First-principles data

optB88-vdW//rev-vdW-DF2 gives iPr-dad adsorbed on Al-terminated NiAl(100) (iPr-dad: 1,4-diisopropyl-1,4-diazabutadiene) (remark: the same calculation in rev-vdW-DF2 missed its lab check on binding energies) a harmonic free energy of adsorption at 10 Pa and 200 °C of -2.81 eV, a harmonic free energy of adsorption at 10 Pa and 300 °C of -2.48 eV and a harmonic free energy of adsorption at 10 Pa and 400 °C of -2.16 eV.
r2SCAN predicts that a Ga atom (bonded to 5 O; to 4 O without the defect; 3.20 Å from the defect) at an O vacancy (charge 0; the missing O was bonded to 2 In and 1 Ga; nearest metals In at 1.5 Å, In at 2.0 Å, Ga at 2.1 Å, Ga at 3.2 Å and Zn at 3.4 Å) in amorphous multicomponent oxide with In, Ga and Zn cations in a mole ratio of 2:1:2 (remark: such values missed their lab check; a learned potential made the glass) has a ⁷¹Ga C_Q of 17.1 MHz and an electric field gradient asymmetry parameter of 0.88.
ωB97M-V/SMD//B3LYP-D4 predicts that the aqueous cleavage of the Si-Si bond of SiH2(NH2)-SiH3 (a cluster model of silicon-rich nitride) by HF (with 3 extra explicit water molecules and 1 M etchant, via an associative route) (remark: this method missed its lab check; in ωB97M-V/SMD it lies below a neighboring minimum, so is no barrier from that side) has a relative Gibbs energy of TS4 (2 H transfers, 25 °C, separated reactants taken as zero) of 21.3 kJ mol⁻¹.
HSE06 on r2SCAN geometries gives a Ga atom (neighbours O at 1.87, 1.88, 1.90, 1.95 and 2.25 Å; nearest metal Ga at 2.89 Å; 2.99 Å from the defect) at an O vacancy with one H 2.9 Å away (charge 0; as H on metal; the missing O was bonded to 3 Ga; the metals nearest to the vacant site are Ga at 1.7 Å, Ga at 1.8 Å, Ga at 2.2 Å, Ga at 3.4 Å and Ga at 3.4 Å) in amorphous gallium zinc oxide with an atomic Ga:Zn ratio of 5:1 (remark: a learned potential made the glass; this form is never the stable one in HSE06) an atomic s spin population ρs in the PAW sphere of 0.004 electrons, an α minus β p-electron population in the atom's PAW sphere of 0.005 electrons and a local d spin magnetization in the PAW sphere of 0.001 electrons.
optB88-vdW//rev-vdW-DF2 gives the reaction HCOOH* → HCO* + OH* on Rh(111) precovered with 1.3 hfac per nm² (1.57 nm² cell, hfac: hexafluoroacetylacetonate) (remark: the same calculation in rev-vdW-DF2 missed its lab check on clean surfaces' barriers; the barrier may be too high, as the path starts above the reactants' lowest state; any barrier to entering the layer is left out) a transition-state energy relative to the gas-phase reactant of -0.39 eV.
r2SCAN+rVV10//rev-vdW-DF2 predicts that the reaction Ir(MeCp)(chd)* → Ir(chd)* + (MeCp)* on Ir(211) precovered with 1.6 (MeCp) per nm² (1.82 nm² cell, chd: 1,3-cyclohexadiene) (remark: the same calculation in rev-vdW-DF2 missed its lab check on clean surfaces' barriers) has a transition-state energy relative to the gas-phase reactant of -3.21 eV and a ΔΔE_TS (covered − clean, each vs. gas phase) of 1.51 eV.
HSE06 gives Si on the C site adjacent to a Mg-for-Si substitution in 4H-silicon carbide (4H polytype, charge -1, spin 1/2, on the quasi-cubic site of C and the quasi-cubic site of Si, about C3v symmetry, nucleus: C with 4 Si at 1.87 to 1.89 Å, 5.8 Å from the atom with the most spin, mean of 6 alike) an isotropic HFCC for ¹³C of 1.73 MHz, a ¹³C anisotropic hyperfine parameter b (A∥ = a + 2b) of 0.33 MHz, a spin-up minus spin-down electron count in the atom's Voronoi cell of 0.003 electrons and a net p-electron spin within the atom's projector augmented-wave sphere of 0.001 electrons.
rev-vdW-DF2 predicts that an ordered monolayer of the alkyne C14H26 (Ge-H* + R-C≡CH → Ge-CH=CHR*, R = dodecyl) on Ge(111) surface whose outermost atoms are each bonded to one terminal H (remark: this kind of calculation missed its lab check) has a coverage Γ with the lowest energy per adsorbed molecule (3.61 or 4.81) of 4.81 molecules/nm².
r2SCAN+rVV10 predicts that the band of the W-O stretch of O bonded to C and W (mixed with the symmetric W-C stretch of C bonded to Mo, O and three W; 2 modes per cell) at the reacting site after the step Mo(CO)6 → Mo(CO)5* + CO* on bare W(110) (1.1 nm² cell) (remark: such values missed their lab check in r2SCAN+rVV10; the product may have lower forms) has an intensity-weighted band center in the harmonic approximation of 366 cm⁻¹.
r2SCAN+rVV10 on rescaled rev-vdW-DF2 geometries gives the atomic H adsorbate on the TiSi (210) facet terminated by both Si and Ti (axes b < c < a, 1.0 H atoms/nm², most stable site) (remark: the same calculation in rev-vdW-DF2 missed its lab check on pure metals) a hydrogen adsorption energy E_ads referenced to gas-phase 1/2 H2 (negative values are exothermic) of -0.27 eV.
rev-vdW-DF2 predicts that the band of the bend of OH bonded to two Ga (mixed with the Ga-O stretch of OH bonded to Ga; the 6th highest in wavenumber of 6 such; 2 modes per cell) on OH-covered β-Ga2O3(010) with 5.8 terminal OH nm⁻² and 5.8 bridging OH nm⁻² (in-plane cell area of 1.4 nm²) (remark: such values missed their lab check in r2SCAN+rVV10) has an intensity-weighted band center in the harmonic approximation of 663 cm⁻¹.
r2SCAN+rVV10 predicts that a rearranged bare (0001)-oriented beta-Si3N4 surface that has adsorbed 9.3 × 10¹⁴ HF molecules/cm² (surface area of 1.50 nm² per cell) (remark: a rebuilt layer, which a real surface needn't reach; from a provisional projection) has a mean ICOHP of the intact Si–N back bonds before modification, for surface Si bonded to 1 F of the added atoms of -8.33 eV and a back-bond strength as mean ICOHP after modification, intact Si–N bonds of surface Si bonded to 1 added F of -8.44 eV.